r2SCAN run on Sr2PdSn2 (space group C2/m) finished: average volume of strontium atoms by Bader partitioning = 21.1 Å³, average volume of palladium atoms by Bader partitioning = 28.2 Å³, average volume of tin atoms by Bader partitioning = 37.2 Å³
r2SCAN+U run on FeH2P3O10 (space group P2_1/c) finished: average volume of iron atoms by Bader partitioning = 7.4 Å³, average volume of hydrogen atoms by Bader partitioning = 1.6 Å³, average volume of phosphorus atoms by Bader partitioning = 2.8 Å³, average volume of oxygen atoms by Bader partitioning = 16.3 Å³